- near-interface V_O plus N for SiO2 on Si(001) (interface model 3), 0.3 Å on the silicon side of interface no. 1: r²SCAN (remark: one site in one model; includes a wider rearrangement of the stack; its depth differs with its charge; the same calculation in HSE06 missed its lab check) transition level above valence band of Si (+1/-1) 0.26 eV